DFT results

formula & symmetry & system & theory & remark & result \\
\hline
Ag$_{6}$SbAsO$_{8}$ & P23 & - & DFT (LDA) & - & average volume per atom 14 Å³ per atom \\
InY$_{3}$C & Pm$\bar{3}$m & neutral indium vacancy, 35 atoms/cell & DFT-r2SCAN & - & mean outward displacement of first-shell atoms from the defect site 0.070 Å; maximum change in position of a host atom 0.078 Å \\
ZnMg$_{2}$O$_{3}$ & P$\bar{6}$m2 & copper dopant on a magnesium site (site 3 of 3), site fraction 1/16 & DFT-r2SCAN & - & total spin moment per cell 1 μB; maximum spin magnetic moment on a single atom 0.675 μB \\
Bi$_{3}$TeSe$_{2}$ & P3m1 & neutral selenium vacancy (site 3 of 4), 36-atom host supercell, chemical potentials taken from the elemental phases & r2SCAN+D4 & doubtful: it includes the strain energy of another functional's geometry & E$_{form}$ 2.3 eV \\